DFT results

gas-phase reaction MoHCl4 → MoCl3 + HCl by r2SCAN-D4//PBE0-D3(BJ) (remark: not checked against measurements; the products need a change of spin) → enthalpy of activation at 298 K (one step) 117.8 kJ mol⁻¹